Computed values

Calculations on CaScAgSn (F-43m) with r2SCAN meta-GGA yield a wavelength (dip in reflectance) of 530 nm and a reflectance (dip in reflectance) of 41 %.
With r2SCAN meta-GGA, we obtain for SrNiRhAl5 (Imm2) a wavelength (dip in reflectance) of 400 nm and a reflectance (dip in reflectance) of 43 %.
Calculations on CuSBr (P-3m1) with r2SCAN+rVV10 yield a wavelength (dip in reflectance) of 550 nm and a reflectance (dip in reflectance) of 5 %.
Calculations on ScNi (Pnma) with r2SCAN meta-GGA yield a wavelength (dip in reflectance) of 460 nm and a reflectance (dip in reflectance) of 48 %.
With r2SCAN meta-GGA, we obtain for SrGaSi (P63/mmc) a wavelength (dip in reflectance) of 400 nm and a reflectance (dip in reflectance) of 38 %.
Calculations on Hf2V3Mo (R-3m) with r2SCAN meta-GGA yield a wavelength (dip in reflectance) of 720 nm and a reflectance (dip in reflectance) of 59 %.
Calculations on Ca5Cu2Sn5 (Immm) with r2SCAN meta-GGA yield a wavelength (dip in reflectance) of 730 nm and a reflectance (dip in reflectance) of 40 %.
Calculations on BaCaMg2Ga2 (P-3m1) with r2SCAN meta-GGA yield a wavelength (dip in reflectance) of 550 nm and a reflectance (dip in reflectance) of 46 %.
Calculations on YPt9Al2 (P4/mmm) with r2SCAN meta-GGA yield a wavelength (dip in reflectance) of 740 nm and a reflectance (dip in reflectance) of 50 %.
Calculations on YPt3Zn2 (P6/mmm) with r2SCAN meta-GGA yield a wavelength (dip in reflectance) of 630 nm and a reflectance (dip in reflectance) of 55 %.
Calculations on CaNiPtSi2 (I-4m2) with r2SCAN meta-GGA yield a wavelength (dip in reflectance) of 460 nm and a reflectance (dip in reflectance) of 36 %.
With r2SCAN meta-GGA, we obtain for ZrSiSb (P4/nmm) a wavelength (dip in reflectance) of 670 nm and a reflectance (dip in reflectance) of 44 %.
Calculations on Sc2Pd3Ga (P-3m1) with r2SCAN meta-GGA yield a wavelength (dip in reflectance) of 460 nm and a reflectance (dip in reflectance) of 30 %.
Calculations on Ba2PdGe6 (P-3m1) with r2SCAN meta-GGA yield a wavelength (dip in reflectance) of 490 nm and a reflectance (dip in reflectance) of 45 %.
Calculations on Ni2PdSn4 (R-3m) with r2SCAN meta-GGA yield a wavelength (dip in reflectance) of 610 nm and a reflectance (dip in reflectance) of 56 %.
With r2SCAN meta-GGA, we obtain for La2Mg15In2 (R-3m) a wavelength (dip in reflectance) of 490 nm and a reflectance (dip in reflectance) of 69 %.
With r2SCAN meta-GGA, we obtain for SrY3S4 (Cmmm) a wavelength (dip in reflectance) of 420 nm and a reflectance (dip in reflectance) of 3 %.
With r2SCAN meta-GGA, we obtain for TiPtAuAl (F-43m) a wavelength (dip in reflectance) of 460 nm and a reflectance (dip in reflectance) of 39 %.
Calculations on CaRuGa2 (Pnma) with r2SCAN meta-GGA yield a wavelength (dip in reflectance) of 470 nm and a reflectance (dip in reflectance) of 43 %.
With r2SCAN meta-GGA, we obtain for ScRhP (Pnma) a wavelength (dip in reflectance) of 550 nm and a reflectance (dip in reflectance) of 43 %.
Calculations on Ta4GaGeC2 (P-6m2) with r2SCAN meta-GGA yield a wavelength (dip in reflectance) of 460 nm and a reflectance (dip in reflectance) of 44 %.
With r2SCAN meta-GGA, we obtain for Mg8Pd2Au (Immm) a wavelength (dip in reflectance) of 580 nm and a reflectance (dip in reflectance) of 59 %.
With r2SCAN meta-GGA, we obtain for V2MoAl (P4/mmm) a wavelength (dip in reflectance) of 690 nm and a reflectance (dip in reflectance) of 54 %.
With r2SCAN meta-GGA, we obtain for Cu3Te2Se (Imm2) a wavelength (dip in reflectance) of 480 nm and a reflectance (dip in reflectance) of 12 %.